With BEEF-vdW, we obtain for an antimony dopant on a nickel site in double perovskite La<sub>2</sub>NiO<sub>6</sub>Ru (1 in 4) (remark: doubtful: the moment doesn't fit the electron count, so bands are partly filled on this k-mesh) a net spin magnetic moment per cell of 8.384 μ_B and a largest single-site spin moment (m<sub>max</sub>) of 1.454 μ_B. With r2SCAN meta-GGA, we obtain for Al substituting for Mg in MgZrO3 (R-3) (1 in 8) a net spin magnetic moment per cell of 1 μ_B and a largest single-site spin moment (m<sub>max</sub>) of 0.167 μ_B.